formula & space group & case & theory & volume per atom [Å³/atom] \\
\hline
W$_{2}$MoGeSi$_{5}$ & No. 8 & +2% biaxial strain in the (100) plane & MACE-MPA-0 (machine-learned potential) & 14 \\